Relaxed structures from a DFT study of interstitial V at the Frank partial of interstitial type in Si (Fd-3m)

They can include metastable forms and reference structures, such as a clean host or a free molecule. Learned potentials proposed many of the starting structures, and made any amorphous part.

The defect in the dipole's cell (Si624V, charge -1), relaxed in r2SCAN:
625
Lattice="20.0514 -20.3168 -0.0005 20.2121 20.3168 -0.0013 0 0 15.3992" pbc="T T T"
Si 25.354 -12.404 0.017
Si 18.643 -9.759 0.016
Si 14.119 -9.137 0.001
Si 20.892 -9.018 0.035
Si 14.138 -6.75 0.039
Si 25.571 6.8 0.019
Si 18.809 9.018 0.035
Si 21.058 9.767 0.012
Si 14.339 12.398 0.022
Si 25.369 -10.063 0.052
Si 27.654 -9.54 0.095
Si 27.651 -7.162 0.106
Si 20.914 -6.669 0.073
Si 29.927 -6.625 0.1
Si 23.191 -5.99 0.091
Si 16.371 -5.888 0.063
Si 29.952 -4.254 0.116
Si 23.228 -3.618 0.129
Si 16.385 -3.511 0.113
Si 25.509 -2.917 0.148
Si 11.803 -2.802 0.117
Si 18.66 -2.737 0.122
Si 21.044 2.744 0.118
Si 27.956 2.88 0.095
Si 23.323 3.52 0.108
Si 16.459 3.604 0.134
Si 23.344 5.904 0.058
Si 16.504 5.979 0.095
Si 9.78 6.555 0.127
Si 18.785 6.667 0.072
Si 12.047 7.132 0.114
Si 12.045 9.511 0.095
Si 14.328 10.053 0.056
Si 25.395 -0.503 0.228
Si 18.709 -0.366 0.184
Si 20.98 0.372 0.181
Si 14.172 2.894 0.163
Si 9.759 4.16 0.173
Si 14.178 0.476 0.276
Si 11.918 -0.29 0.423
Si 27.585 0.293 0.402
Si 8.296 -1.337 1.472
Si 31.315 1.395 1.534
Si 6.008 -1.136 1.599
Si 33.673 -1.108 1.694
Si 5.948 1.125 1.656
Si 33.612 1.158 1.675
Si 3.836 1.952 1.743
Si 37.797 1.983 1.748
Si 22.077 18.347 1.736
Si 19.732 -19.148 1.76
Si 17.552 -15.991 1.842
Si 6.393 -4.766 1.839
Si 8.511 -3.631 1.839
Si 35.797 -1.933 1.761
Si 31.19 3.732 1.818
Si 33.32 4.823 1.837
Si 22.133 16.005 1.835
Si 19.929 19.157 1.759
Si 24.114 -16.066 1.871
Si 19.749 -15.205 1.858
Si 26.441 -13.259 1.942
Si 13.083 -13.168 1.865
Si 19.747 -12.874 1.898
Si 15.267 -12.211 1.887
Si 21.983 -12.152 1.918
Si 15.272 -9.854 1.923
Si 10.812 -9.544 1.887
Si 17.5 -9.011 1.944
Si 10.866 -7.174 1.883
Si 33.325 -4.732 1.907
Si 35.617 -4.241 1.874
Si 6.36 4.734 1.897
Si 26.748 6.074 1.933
Si 28.858 7.253 1.874
Si 22.209 9.026 1.94
Si 28.898 9.62 1.88
Si 24.438 9.885 1.917
Si 17.711 12.153 1.919
Si 24.444 12.243 1.883
Si 19.946 12.881 1.895
Si 26.626 13.225 1.863
Si 13.252 13.256 1.948
Si 19.937 15.214 1.856
Si 28.742 -10.452 2.025
Si 22.004 -9.818 1.958
Si 24.281 -9.199 1.98
Si 31.006 -7.519 2.032
Si 24.3 -6.839 2.012
Si 17.518 -6.65 1.984
Si 26.582 -6.228 2.034
Si 12.981 -6.01 1.968
Si 19.779 -5.885 2.002
Si 12.974 -3.581 2.032
Si 19.811 -3.522 2.042
Si 15.232 -2.728 2.046
Si 24.488 2.729 2.03
Si 19.894 3.526 2.04
Si 26.728 3.645 1.997
Si 19.929 5.89 1.999
Si 13.115 6.202 2.043
Si 22.193 6.663 1.978
Si 15.395 6.824 2.017
Si 8.695 7.487 2.037
Si 15.417 9.188 1.983
Si 17.693 9.817 1.957
Si 10.961 10.424 2.024
Si 26.613 -3.825 2.067
Si 28.94 -3.345 2.083
Si 22.096 -2.8 2.06
Si 22.115 -0.421 2.117
Si 17.573 0.423 2.119
Si 17.605 2.799 2.061
Si 10.794 3.154 2.133
Si 13.075 3.797 2.079
Si 15.308 -0.335 2.174
Si 24.377 0.329 2.171
V 28.837 1.324 2.262
Si 10.877 0.719 2.424
Si 28.898 -1.043 2.533
Si 8.823 -0.067 3.334
Si 5.029 -1.927 3.546
Si 30.806 0.188 3.512
Si 32.457 -1.55 3.612
Si 7.148 1.595 3.576
Si 34.633 1.958 3.597
Si 20.748 -18.345 3.688
Si 2.873 -1.161 3.651
Si 36.821 -1.139 3.676
Si 2.834 1.152 3.668
Si 36.788 1.177 3.661
Si 18.91 18.356 3.686
Si 20.825 -16.002 3.779
Si 23.043 -15.268 3.798
Si 16.46 -15.219 3.774
Si 23.075 -12.955 3.841
Si 16.424 -12.896 3.811
Si 18.638 -12.099 3.828
Si 11.969 -10.182 3.815
Si 9.715 -6.529 3.8
Si 5.187 -4.216 3.755
Si 9.736 -4.143 3.788
Si 32.239 -3.862 3.828
Si 7.444 3.878 3.819
Si 29.992 4.308 3.766
Si 34.5 4.253 3.762
Si 30.033 6.662 3.796
Si 32.149 7.787 3.797
Si 25.6 9.171 3.842
Si 27.75 10.256 3.811
Si 21.06 12.108 3.823
Si 27.798 12.619 3.793
Si 23.274 12.917 3.804
Si 16.617 12.959 3.84
Si 23.231 15.239 3.765
Si 16.641 15.275 3.8
Si 18.857 16.011 3.776
Si 25.355 -12.401 3.868
Si 25.371 -10.06 3.904
Si 18.642 -9.759 3.867
Si 27.656 -9.534 3.947
Si 14.124 -9.133 3.853
Si 20.89 -9.02 3.886
Si 14.14 -6.747 3.891
Si 20.914 -6.673 3.924
Si 23.19 -5.998 3.942
Si 16.372 -5.887 3.914
Si 27.975 2.974 3.894
Si 23.334 3.518 3.947
Si 23.35 5.9 3.902
Si 16.505 5.979 3.944
Si 18.785 6.667 3.921
Si 25.586 6.773 3.871
Si 18.809 9.018 3.884
Si 12.044 9.512 3.948
Si 21.059 9.766 3.862
Si 14.327 10.053 3.906
Si 14.339 12.397 3.872
Si 27.654 -7.154 3.961
Si 29.929 -6.606 3.984
Si 29.942 -4.226 4.04
Si 23.231 -3.63 3.976
Si 16.387 -3.51 3.964
Si 25.513 -2.934 4.005
Si 11.803 -2.803 3.967
Si 18.663 -2.737 3.972
Si 18.712 -0.366 4.037
Si 20.985 0.371 4.033
Si 21.051 2.743 3.966
Si 14.172 2.895 4.013
Si 16.459 3.604 3.983
Si 9.758 4.16 4.024
Si 9.78 6.555 3.978
Si 12.046 7.133 3.964
Si 25.529 -0.54 4.095
Si 14.178 0.476 4.126
Si 27.829 0.02 4.248
Si 11.917 -0.291 4.274
Si 8.294 -1.337 5.322
Si 6.006 -1.136 5.448
Si 31.442 1.417 5.441
Si 33.701 -1.102 5.531
Si 5.946 1.125 5.506
Si 33.71 1.163 5.525
Si 19.732 -19.147 5.609
Si 35.814 -1.941 5.597
Si 3.834 1.952 5.593
Si 37.797 1.984 5.598
Si 22.076 18.348 5.585
Si 19.927 19.158 5.606
Si 24.114 -16.065 5.72
Si 17.553 -15.99 5.693
Si 19.75 -15.204 5.708
Si 13.081 -13.177 5.723
Si 19.75 -12.872 5.749
Si 15.264 -12.214 5.742
Si 10.809 -9.553 5.741
Si 10.864 -7.18 5.737
Si 6.392 -4.766 5.689
Si 35.623 -4.245 5.724
Si 8.51 -3.631 5.689
Si 31.174 3.711 5.684
Si 6.36 4.734 5.747
Si 33.3 4.814 5.695
Si 28.844 7.231 5.733
Si 28.895 9.605 5.739
Si 24.445 12.241 5.731
Si 19.946 12.881 5.744
Si 26.625 13.225 5.713
Si 19.937 15.213 5.704
Si 22.132 16.006 5.684
Si 26.441 -13.258 5.792
Si 21.986 -12.149 5.769
Si 15.27 -9.856 5.776
Si 22.008 -9.814 5.808
Si 24.284 -9.192 5.832
Si 17.5 -9.012 5.796
Si 17.519 -6.65 5.835
Si 12.98 -6.014 5.819
Si 33.327 -4.727 5.754
Si 19.931 5.89 5.847
Si 26.745 6.024 5.796
Si 22.197 6.66 5.824
Si 22.21 9.024 5.788
Si 15.417 9.188 5.832
Si 17.692 9.817 5.806
Si 24.44 9.88 5.764
Si 17.71 12.154 5.767
Si 13.253 13.259 5.795
Si 28.743 -10.45 5.876
Si 31.008 -7.522 5.895
Si 24.307 -6.831 5.865
Si 26.589 -6.216 5.89
Si 19.781 -5.884 5.852
Si 26.625 -3.812 5.924
Si 12.972 -3.583 5.883
Si 19.816 -3.52 5.892
Si 22.104 -2.799 5.905
Si 15.231 -2.729 5.896
Si 24.498 2.722 5.868
Si 17.607 2.798 5.91
Si 19.897 3.526 5.887
Si 26.765 3.575 5.853
Si 13.075 3.797 5.928
Si 13.114 6.202 5.893
Si 15.395 6.824 5.866
Si 8.695 7.489 5.888
Si 10.962 10.423 5.88
Si 28.908 -3.187 5.992
Si 22.143 -0.422 5.954
Si 15.308 -0.336 6.023
Si 24.42 0.325 5.992
Si 17.573 0.423 5.968
Si 10.794 3.154 5.983
Si 28.839 -0.77 6.295
Si 10.874 0.719 6.274
Si 8.821 -0.066 7.184
Si 30.853 0.088 7.243
Si 5.026 -1.926 7.396
Si 7.145 1.595 7.427
Si 20.745 -18.345 7.541
Si 32.525 -1.579 7.464
Si 2.869 -1.16 7.501
Si 36.822 -1.141 7.524
Si 2.832 1.153 7.519
Si 36.815 1.174 7.528
Si 34.671 1.956 7.461
Si 18.911 18.354 7.535
Si 20.826 -16.002 7.629
Si 23.044 -15.267 7.648
Si 16.46 -15.218 7.623
Si 5.186 -4.215 7.604
Si 9.734 -4.143 7.638
Si 29.959 4.189 7.639
Si 34.501 4.249 7.611
Si 32.116 7.741 7.649
Si 27.796 12.619 7.643
Si 23.231 15.239 7.613
Si 18.86 16.01 7.626
Si 23.076 -12.954 7.691
Si 16.428 -12.895 7.663
Si 25.357 -12.4 7.718
Si 18.642 -12.095 7.678
Si 11.953 -10.214 7.667
Si 18.647 -9.755 7.717
Si 14.112 -9.149 7.704
Si 20.897 -9.012 7.736
Si 14.134 -6.758 7.741
Si 9.713 -6.529 7.651
Si 32.244 -3.872 7.678
Si 7.444 3.878 7.669
Si 23.348 5.898 7.75
Si 29.985 6.577 7.654
Si 25.583 6.771 7.72
Si 18.809 9.018 7.732
Si 25.598 9.168 7.691
Si 21.059 9.765 7.709
Si 27.748 10.257 7.663
Si 21.06 12.108 7.672
Si 14.34 12.399 7.72
Si 23.274 12.916 7.652
Si 16.619 12.957 7.691
Si 16.644 15.272 7.651
Si 25.373 -10.058 7.754
Si 27.658 -9.531 7.798
Si 27.657 -7.151 7.813
Si 20.923 -6.661 7.774
Si 29.925 -6.582 7.831
Si 23.202 -5.978 7.792
Si 16.369 -5.892 7.764
Si 23.246 -3.602 7.83
Si 16.385 -3.513 7.813
Si 11.802 -2.804 7.817
Si 18.663 -2.738 7.82
Si 21.056 2.743 7.811
Si 27.913 2.805 7.808
Si 23.341 3.515 7.792
Si 16.46 3.604 7.832
Si 16.505 5.979 7.792
Si 9.78 6.555 7.827
Si 18.786 6.667 7.769
Si 12.047 7.132 7.815
Si 12.046 9.51 7.8
Si 14.327 10.054 7.755
Si 29.937 -4.191 7.878
Si 25.534 -2.898 7.857
Si 18.719 -0.366 7.88
Si 20.999 0.37 7.872
Si 14.172 2.893 7.861
Si 9.758 4.16 7.873
Si 25.531 -0.476 7.963
Si 14.175 0.475 7.973
Si 11.914 -0.292 8.122
Si 27.796 0.282 8.126
Si 8.292 -1.336 9.171
Si 31.373 1.356 9.229
Si 6.004 -1.135 9.299
Si 33.661 1.154 9.346
Si 33.728 -1.108 9.391
Si 5.942 1.125 9.357
Si 3.83 1.952 9.446
Si 22.073 18.347 9.435
Si 19.741 -19.148 9.469
Si 17.555 -15.991 9.542
Si 6.391 -4.763 9.538
Si 8.508 -3.629 9.539
Si 35.835 -1.944 9.457
Si 37.809 1.983 9.463
Si 31.182 3.662 9.54
Si 33.298 4.797 9.545
Si 22.133 16.005 9.533
Si 19.923 19.157 9.459
Si 24.114 -16.066 9.57
Si 19.751 -15.203 9.558
Si 26.442 -13.258 9.642
Si 13.072 -13.192 9.57
Si 19.752 -12.871 9.599
Si 15.257 -12.22 9.589
Si 21.988 -12.147 9.618
Si 15.268 -9.862 9.625
Si 10.806 -9.558 9.59
Si 17.498 -9.014 9.645
Si 10.863 -7.183 9.585
Si 33.329 -4.733 9.603
Si 35.624 -4.246 9.574
Si 6.36 4.734 9.597
Si 28.835 7.224 9.586
Si 22.209 9.024 9.636
Si 28.893 9.599 9.587
Si 24.437 9.882 9.612
Si 17.712 12.152 9.617
Si 24.443 12.242 9.579
Si 19.947 12.88 9.594
Si 26.623 13.228 9.562
Si 13.254 13.256 9.646
Si 19.939 15.213 9.554
Si 28.743 -10.45 9.726
Si 22.01 -9.812 9.658
Si 24.286 -9.189 9.68
Si 31.006 -7.512 9.738
Si 24.308 -6.826 9.714
Si 17.517 -6.652 9.684
Si 26.59 -6.211 9.739
Si 12.978 -6.017 9.668
Si 19.78 -5.883 9.701
Si 12.972 -3.585 9.732
Si 19.813 -3.52 9.741
Si 15.23 -2.73 9.744
Si 24.478 2.736 9.736
Si 19.899 3.526 9.734
Si 26.735 3.595 9.722
Si 19.929 5.89 9.695
Si 26.728 6.035 9.657
Si 13.116 6.197 9.741
Si 22.194 6.66 9.672
Si 15.396 6.824 9.715
Si 8.695 7.488 9.737
Si 15.418 9.187 9.681
Si 17.694 9.816 9.655
Si 10.961 10.428 9.727
Si 26.625 -3.804 9.774
Si 28.904 -3.163 9.834
Si 22.101 -2.794 9.757
Si 22.127 -0.418 9.81
Si 17.57 0.423 9.809
Si 17.607 2.798 9.757
Si 10.794 3.153 9.832
Si 13.076 3.794 9.777
Si 15.306 -0.336 9.868
Si 24.394 0.34 9.857
Si 28.807 -0.724 10.146
Si 10.876 0.718 10.123
Si 8.823 -0.066 11.032
Si 30.841 0.08 11.09
Si 5.025 -1.925 11.246
Si 32.52 -1.582 11.307
Si 7.147 1.595 11.275
Si 34.626 1.944 11.297
Si 20.746 -18.346 11.4
Si 2.867 -1.161 11.352
Si 36.826 -1.141 11.386
Si 2.832 1.151 11.375
Si 36.783 1.173 11.372
Si 18.913 18.354 11.393
Si 20.826 -16.003 11.478
Si 23.044 -15.267 11.497
Si 16.461 -15.222 11.471
Si 23.076 -12.954 11.54
Si 16.426 -12.899 11.509
Si 18.64 -12.097 11.526
Si 11.953 -10.215 11.516
Si 9.713 -6.528 11.499
Si 5.185 -4.214 11.454
Si 9.735 -4.142 11.486
Si 32.245 -3.874 11.526
Si 7.444 3.878 11.518
Si 29.957 4.179 11.483
Si 34.504 4.241 11.459
Si 29.986 6.57 11.5
Si 32.114 7.739 11.495
Si 25.593 9.178 11.541
Si 27.745 10.261 11.508
Si 21.06 12.108 11.522
Si 27.796 12.622 11.49
Si 23.272 12.918 11.501
Si 16.621 12.956 11.541
Si 23.23 15.24 11.464
Si 16.647 15.271 11.499
Si 18.862 16.01 11.476
Si 25.357 -12.4 11.567
Si 25.373 -10.057 11.603
Si 18.646 -9.756 11.565
Si 27.659 -9.531 11.646
Si 14.111 -9.149 11.552
Si 20.895 -9.013 11.585
Si 14.134 -6.759 11.59
Si 20.92 -6.663 11.623
Si 23.199 -5.979 11.642
Si 16.367 -5.893 11.612
Si 23.34 5.905 11.605
Si 16.506 5.979 11.643
Si 18.786 6.666 11.62
Si 25.571 6.785 11.575
Si 18.809 9.018 11.583
Si 12.047 9.504 11.642
Si 21.059 9.765 11.56
Si 14.329 10.051 11.604
Si 14.342 12.395 11.569
Si 27.655 -7.15 11.66
Si 29.921 -6.573 11.673
Si 29.934 -4.175 11.722
Si 23.24 -3.604 11.68
Si 16.383 -3.514 11.662
Si 25.526 -2.898 11.706
Si 11.803 -2.803 11.666
Si 18.659 -2.738 11.669
Si 18.701 -0.367 11.726
Si 20.968 0.374 11.716
Si 21.045 2.746 11.667
Si 27.899 2.815 11.666
Si 14.173 2.894 11.711
Si 23.326 3.525 11.655
Si 16.461 3.603 11.681
Si 9.758 4.159 11.723
Si 9.78 6.553 11.677
Si 12.048 7.128 11.661
Si 25.508 -0.477 11.816
Si 14.179 0.476 11.823
Si 11.918 -0.291 11.971
Si 27.764 0.291 11.997
Si 8.294 -1.336 13.02
Si 6.006 -1.136 13.148
Si 31.342 1.358 13.089
Si 33.701 -1.109 13.247
Si 5.95 1.125 13.207
Si 33.634 1.154 13.2
Si 19.719 -19.148 13.319
Si 35.815 -1.941 13.31
Si 3.839 1.952 13.295
Si 37.779 1.98 13.312
Si 22.074 18.347 13.289
Si 19.924 19.157 13.314
Si 24.114 -16.066 13.42
Si 17.555 -15.993 13.39
Si 19.751 -15.205 13.406
Si 13.078 -13.186 13.414
Si 19.749 -12.873 13.447
Si 15.261 -12.218 13.435
Si 10.807 -9.551 13.437
Si 10.864 -7.179 13.432
Si 6.392 -4.763 13.387
Si 33.335 -4.737 13.448
Si 35.626 -4.247 13.421
Si 8.51 -3.629 13.388
Si 31.186 3.675 13.384
Si 6.359 4.733 13.447
Si 33.303 4.802 13.389
Si 28.835 7.238 13.426
Si 28.894 9.608 13.43
Si 24.442 12.248 13.429
Si 19.946 12.88 13.445
Si 26.624 13.229 13.41
Si 19.938 15.213 13.406
Si 22.132 16.005 13.385
Si 26.441 -13.259 13.491
Si 21.985 -12.15 13.467
Si 15.269 -9.86 13.473
Si 22.006 -9.815 13.507
Si 24.283 -9.193 13.529
Si 17.498 -9.014 13.493
Si 17.516 -6.653 13.533
Si 12.979 -6.013 13.517
Si 19.928 5.89 13.549
Si 26.728 6.051 13.502
Si 22.191 6.663 13.529
Si 22.207 9.027 13.489
Si 15.418 9.187 13.532
Si 17.694 9.816 13.507
Si 24.433 9.89 13.462
Si 17.711 12.153 13.469
Si 13.256 13.252 13.493
Si 28.742 -10.453 13.573
Si 31.01 -7.532 13.567
Si 24.303 -6.831 13.563
Si 26.585 -6.218 13.587
Si 19.777 -5.886 13.55
Si 26.618 -3.813 13.619
Si 12.973 -3.582 13.581
Si 19.808 -3.523 13.591
Si 22.093 -2.797 13.605
Si 15.231 -2.729 13.595
Si 22.087 -0.42 13.646
Si 24.476 2.737 13.591
Si 17.603 2.799 13.609
Si 19.892 3.526 13.589
Si 26.736 3.617 13.576
Si 13.076 3.796 13.627
Si 13.116 6.2 13.591
Si 15.396 6.824 13.566
Si 8.695 7.486 13.586
Si 10.963 10.415 13.566
Si 28.897 -3.17 13.678
Si 15.307 -0.336 13.722
Si 24.333 0.341 13.682
Si 17.572 0.423 13.665
Si 10.795 3.153 13.682
Si 28.752 -0.728 14.035
Si 10.878 0.718 13.973
Si 8.825 -0.068 14.883
Si 30.794 0.074 14.953
Si 5.03 -1.927 15.096
Si 7.151 1.594 15.126
Si 20.748 -18.346 15.239
Si 32.485 -1.585 15.161
Si 2.874 -1.161 15.201
Si 36.813 -1.14 15.236
Si 2.835 1.152 15.218
Si 36.759 1.174 15.229
Si 34.594 1.948 15.156
Si 18.904 18.356 15.244
Si 20.825 -16.003 15.328
Si 23.043 -15.269 15.348
Si 16.464 -15.221 15.319
Si 9.715 -6.526 15.347
Si 5.187 -4.216 15.304
Si 9.736 -4.141 15.336
Si 34.505 4.247 15.305
Si 29.979 4.263 15.31
Si 30.016 6.629 15.335
Si 32.136 7.771 15.339
Si 27.797 12.624 15.338
Si 23.231 15.239 15.315
Si 18.858 16.012 15.327
Si 23.073 -12.956 15.389
Si 16.425 -12.898 15.357
Si 18.639 -12.099 15.375
Si 11.965 -10.192 15.362
Si 32.25 -3.886 15.37
Si 7.445 3.878 15.368
Si 25.591 9.188 15.388
Si 27.747 10.264 15.355
Si 21.06 12.109 15.373
Si 23.274 12.917 15.354
Si 16.618 12.959 15.392
Si 16.642 15.274 15.352
